Simulation summary

With DFT-PBEsol, we obtain for Li5OBr3 (Immm) a calculated band-gap energy of 4.3 eV.